Simulation summary

formula, symmetry, theory, formation energy [eV atom⁻¹]
TiRuNiAl, "F-43m, #216", PBEsol, -0.7
CsNaTe, "P-6m2, #187", vdW-DF3-opt1, -1.0
CdSn3Se4, "Pm-3m, #221", PET-OMAD-S (machine-learned potential), -0.4
BaSr2CaSe3S, Pm, optB88-vdW, -2.3
Ba2AuBi, "Fm-3m, #225", PET-OMAD-S (machine-learned potential), -0.8
CaHgZn2Te4, "I-4, #82", PBEsol, -0.5
SrNiAgGa, "R3m, #160", r2SCAN, -0.3
ordered HgSe0.75Te0.25, "Cm, #8", MACE-MPA-0 (machine-learned potential), -0.2